LDA gives Sn substituting for Al in NiCuZnAl (P4mm) (1 in 8) a N(E) within ~0.4 eV of EF of 0.342 states/eV per atom.
HSE06 predicts that HfNi6Ge6 (P6/mmm) has a N(E) within ~0.4 eV of EF of 0.394 states/eV per atom.